DD-PBE0 run on one N atom replacing one O atom in amorphous In-Ga-Zn oxide (In:Ga:Zn atomic ratio 2:3:1), at an O site originally bonded to Ga at 1.84 Å, Ga at 1.87 Å, In at 2.07 Å (remark: a learned potential made the glass; not checked against measurements, and a related check on crystals missed; a single hole may be bound too weakly; one site in one model) finished: effective electron correlation energy (U) = 0.65 eV
HSE06 hybrid DFT run on interstitial H atom in the vicinity of the a-Al2O3/a-InGa3Zn2O8 interface, 2.4 Å into the amorphous Al2O3 from interface 2, bonded to 1 O at charge +1, bonded to 2 Al at charge -1 (remark: one site in one model; this method missed its lab check) finished: Hubbard U of the defect level, U_eff, with q = 0 as the middle charge state = -3.51 eV